Calculations on aluminum–N(CH3)3 fragment on the Al/Co-terminated CoAl(110) surface with rev-vdW-DF2 yield a smallest bond length between Al of the adsorbate and Co of the surface of 2.26 Å, a minimum Al-Al bond length between adsorbate and surface of 2.69 Å, an Al–N bond distance in the adsorbate of 2.03 Å and a C–N bond distance in the adsorbate of 1.49 Å.